Calculated properties

GeNb2O6 in C2/c / DD-r2SCANH with spin-orbit coupling / computed band-gap energy 3.08 eV
CdBe₄Te₅ (cadmium beryllium telluride) in #119 / DD-r2SCANH with spin-orbit coupling / computed band-gap energy 2.55 eV
Mg₂CdTe₃ (magnesium cadmium telluride) in #9 / r2SCAN+rVV10 / computed band-gap energy 2.37 eV
SrDy₂O₄ (strontium dysprosium oxide) in #62 / HSE (remark: 4f levels left out) / computed band-gap energy 5.22 eV
NaLiZn3O4 in Cm / DD-r2SCANH with spin-orbit coupling / computed band-gap energy 4.33 eV
Cs₂ZrCl₄F₂ in #12 / HSE / computed band-gap energy 5.09 eV
Li₂ErCuBr₆ (lithium erbium copper bromide) in #5 / HSE (remark: 4f levels left out) / computed band-gap energy 4.18 eV
chalcopyrite BeSiAs2 in I-42d / HSE06+D3 / computed band-gap energy 1.56 eV
Ba₂SrWO₆ (barium strontium tungsten oxide) in #12 / DD-RSH-CAM with spin-orbit coupling / computed band-gap energy 5.60 eV
Ti(SeO₃)₂ in #14 / HSE06 with spin-orbit coupling / computed band-gap energy 4.03 eV
Ta-W compound Ta₁₁W₅ in #6 / r²SCAN / computed band-gap energy 0.00 eV
Mg₃MoN₄ (magnesium molybdenum nitride) in #31 / DD-RSH-CAM with spin-orbit coupling / computed band-gap energy 5.09 eV
Ag₂HgSnTeS₃ in #1 / HSEsol / computed band-gap energy 0.90 eV
Mg₂Sn₂As₃P in #5 / r2SCAN+rVV10 / computed band-gap energy 1.18 eV
Ag2TeI4 in I4/m / r2SCAN+rVV10 / computed band-gap energy 1.71 eV
Si₂TeSe₂ in #9 / r2SCAN+rVV10 / computed band-gap energy 1.64 eV
Ta₅Sb₄ (tantalum antimonide) in #87 / r2SCAN+rVV10 / computed band-gap energy 0.00 eV
LaHf₂F₁₁ (lanthanum hafnium fluoride) in #72 / HSE / computed band-gap energy 9.05 eV
SrScSi₄N₇ in #186 / HSE / computed band-gap energy 4.34 eV
MgScAlO₄ (magnesium scandium aluminum oxide) in #10 / HSE / computed band-gap energy 5.93 eV
HoZnAsO in P4/nmm / r2SCAN+rVV10 (remark: 4f levels left out) / computed band-gap energy 1.54 eV
Nb₄GaC₃ (niobium gallium carbide) in #194 / r²SCAN / computed band-gap energy 0.00 eV
LaRhP in I41md / r²SCAN / computed band-gap energy 0.00 eV [experiment: band gap = 0 eV (a metal, no gap)]
YGe₂ (yttrium germanide) in #63 / r²SCAN / computed band-gap energy 0.00 eV [experiment: YGe2 (phase not stated): band gap = 0 eV (a metal, no gap)]
Ba₂LuBiO₆ (barium lutetium bismuth oxide) in #148 / r2SCAN0 / computed band-gap energy 4.84 eV
Ba3(PO4)2 in R-3m / HSE / computed band-gap energy 7.07 eV
La₂Si₃O₉ in #2 / HSE / computed band-gap energy 6.25 eV
Al₂GeSe in #122 / G0W0 with spin-orbit coupling / computed band-gap energy 2.10 eV
ordered Ga₀.₂Al₀.₈Sb in #160 / HSE / computed band-gap energy 1.37 eV [experiment: Ga0.2Al0.8Sb (alloy, F-43m): band gap = 1.49 eV (300 K, cast ingot, p-type 8.6e17 to 2.8e18 cm-3, optical)]
AgMg₂InTe₄ (silver magnesium indium telluride) in #121 / r2SCAN+rVV10 / computed band-gap energy 1.64 eV
wurtzite AlN / HSE / computed band-gap energy 5.60 eV [experiment: band gap = 6.2 eV (wurtzite, 300 K, direct)]
Y2Pd3Sn5 in Cmc21 / r²SCAN / computed band-gap energy 0.00 eV